Computed values

Task: estimate the DD-r²SCAN result for a nickel dopant on an yttrium site (Ni_Y) in bixbyite Y2O3 (Y site with 6 O ligands, mean bond length 2.28 Å, net spin moment 0 μB when the charge is +1 and 1 μB when it is 0) (remark: such values missed their lab check).
Answer: relaxation energy (charge +1, from the geometry of charge 0) 0.97 eV, Huang Rhys factor (charge +1, from the geometry of charge 0) 24, effective phonon energy (charge +1, along the +1/0 configuration coordinate) 34 meV, relaxation energy (charge 0, from the geometry of charge +1) 1.14 eV, Huang Rhys factor (charge 0, from the geometry of charge +1) 31 and effective phonon energy (charge 0, along the +1/0 configuration coordinate) 32 meV